Calculated properties

According to r2SCAN+rVV10, C5H3O5N3 (space group Pna21) has a net magnetization of 0.00 Bohr magnetons per atom. According to DFT-HSE06, CdZr(AsO4)2 (space group I-4m2) has a calculated smallest direct gap of 5.54 eV.